Ca2 Hf3 O12 Zr2 (space group P1̄) by PBE -> density ρ 6.74 g/cc, formation energy with respect to competing phases 23 meV atom⁻¹, energy of cohesion 7.20 eV per atom
BaNdMo2O6 (space group P4/mmm) by PBE -> density ρ 7.17 g/cc, formation energy with respect to competing phases 212 meV atom⁻¹, DOS at E_F 0.38 per eV per atom